formula & symmetry & case & functional & remark & result \\
\hline
Ba3In2P4 & C2/c & - & MACE-MPA-0+D3(BJ) (machine-learned potential) & - & volume per atom 29 A^3/atom \\
AlBiO$_{6}$Zn$_{2}$ & R3 & under biaxial strain of -3% in the (11$\bar{2}$0) plane, other dimensions fixed & PBEsol & without LO-TO splitting & highest optical phonon frequency at Γ 662 cm^-1 \\
GaLiSSe & I2$_{1}$2$_{1}$2$_{1}$ & under biaxial strain of -3% in the (010) plane & PBEsol+D3 & without LO-TO splitting & highest optical phonon frequency at Γ 445 cm^-1 \\
AsCdP$_{3}$Sn$_{2}$Zn & P1 & under biaxial strain of +1% in the (001) plane & MACE-MPA-0 (machine-learned potential) & - & min. optical phonon freq. at Γ (imag. as negative) 59.63 cm^-1 \\
Se$_{5}$Sn$_{7}$Te$_{2}$ & R$\bar{3}$m & applied [11$\bar{2}$0]–[0001] shear of +6.75% & r2SCAN & - & strain energy per atom 18.88 meV per atom; tangential stress 3.119 GPa \\
CHf$_{2}$Si & P6$_{3}$/mmc & - & MACE-MPA-0 (machine-learned potential) & - & min. optical phonon freq. at Γ (imag. as negative) 63.15 cm^-1 \\
AlGa$_{3}$La$_{2}$Zn$_{4}$ & C222 & - & PET-OMat-S (machine-learned potential) & - & ΔE$_{f}$ -0.5 eV per atom \\
Bi$_{2}$O$_{4}$Sr & C2/m & under biaxial strain of +1.5% in the (100) plane, other dimensions fixed & r2SCAN+D3(BJ) & - & nearest-neighbor distance averaged over all atoms 2.123 Å; shortest Bi–X distance (X in the first shell) 2.009 Å; distance from Bi to its farthest first-shell neighbor 2.299 Å \\